r2SCAN run on ThSbTe [P4/nmm], Ba substituting for Th, 1 in 8 (remark: doubtful) finished: N(E) within ~0.4 eV of EF = 0.334 states/eV per atom
GFN1-xTB (tight binding) run on SnSi4C3Ge2 [Cm, no. 8], gallium substituting for silicon (Ga_Si) (site 4 of 4), sublattice concentration 1/12 finished: N(E) within ~0.4 eV of EF = 0.129 states/eV per atom
PBEsol run on Lu2IrAgBi2 [R3m, no. 160], neutral vacancy on the iridium sublattice (V_Ir), supercell size: 24 atoms finished: N(E) within ~0.4 eV of EF = 0.226 states/eV per atom
r²SCAN+D3(BJ)-ATM run on Mg2Cd2SeTe3 [Pmmm], neutral Cd-on-Mg antisite, 32-atom cell finished: N(E) within ~0.4 eV of EF = 0.124 states/eV per atom
PBE run on Zr10Al6O [P-31m], neutral Zr vacancy (site 3 of 3), 34-atom cell finished: N(E) within ~0.4 eV of EF = 0.902 states/eV per atom
PBE+D3(BJ) run on TaNbSe2Te2 [P-6m2], In substituting for Nb, 11.1% In finished: N(E) within ~0.4 eV of EF = 0.647 states/eV per atom
PBEsol run on Ag4B3C [P-6m2, no. 187] finished: N(E) within ~0.4 eV of EF = 0.243 states/eV per atom
rVV10 run on B4N2AsP [P1, no. 1] finished: N(E) within ~0.4 eV of EF = 0.126 states/eV per atom
WC run on Zr3Cu4Si2 [P-62m, no. 189] finished: N(E) within ~0.4 eV of EF = 0.396 states/eV per atom
PBE run on tetra-auricupride (AuCu) finished: N(E) within ~0.4 eV of EF = 0.301 states/eV per atom
SCAN run on GeSi8C3 [Cm, no. 8], neutral vacancy on the carbon sublattice (V_C) (site 2 of 3), supercell size: 36 atoms finished: N(E) within ~0.4 eV of EF = 0.159 states/eV per atom
LDA run on CaHgGeSb2 [P-6m2] finished: N(E) within ~0.4 eV of EF = 0.531 states/eV per atom
PBEsol run on Fe2Ni [Immm, no. 71] finished: N(E) within ~0.4 eV of EF = 0.996 states/eV per atom, spin polarization around the Fermi energy = -39.76 %, maximum local spin moment = 2.571 Bohr magnetons
PBEsol run on Si3C [Imm2, no. 44], neutral interstitial hydrogen (H_i), supercell size: 40 atoms finished: N(E) within ~0.4 eV of EF = 0.111 states/eV per atom
optB86b-vdW run on HfV2H4 [I4_1/a, no. 88] finished: N(E) within ~0.4 eV of EF = 0.483 states/eV per atom
LDA run on GaAs (gallium(III) arsenide) [P-3m1, no. 164], silicon substituting for gallium (Si_Ga), sublattice concentration 1/18 finished: N(E) within ~0.4 eV of EF = 0.469 states/eV per atom
PBE run on Zr3NbC4 [R-3m] finished: N(E) within ~0.4 eV of EF = 0.251 states/eV per atom
LDA run on HfWN2 [P3, no. 143], neutral vacancy on the hafnium sublattice (V_Hf) (6-fold site), supercell size: 36 atoms finished: N(E) within ~0.4 eV of EF = 0.232 states/eV per atom
PBE run on ordered Ba0.5Ca0.5Sb2 [Pm, no. 6], bismuth substituting for antimony (Bi_Sb) (site 4 of 4), sublattice concentration 1/16 finished: N(E) within ~0.4 eV of EF = 0.285 states/eV per atom
LDA run on CaIrO3 [Cmcm] finished: N(E) within ~0.4 eV of EF = 0.523 states/eV per atom
PBEsol run on MnB2 (manganese diboride) [P6/mmm, no. 191], iron substituting for manganese (Fe_Mn), sublattice concentration 1/8 finished: N(E) within ~0.4 eV of EF = 0.334 states/eV per atom, spin polarization around the Fermi energy = 15.93 %, total spin moment per cell = 0.768 Bohr magnetons, maximum local spin moment = 2.202 Bohr magnetons
vdW-DF-C09 run on Hf2Ga [I4/mcm, no. 140] finished: N(E) within ~0.4 eV of EF = 0.928 states/eV per atom
r2SCAN run on Ba2RuSnO6 [P4/mmm] finished: N(E) within ~0.4 eV of EF = 0.187 states/eV per atom, spin polarization around the Fermi energy = -70.02 %
PBEsol run on Ga6N3P2As [P1] finished: N(E) within ~0.4 eV of EF = 0.052 states/eV per atom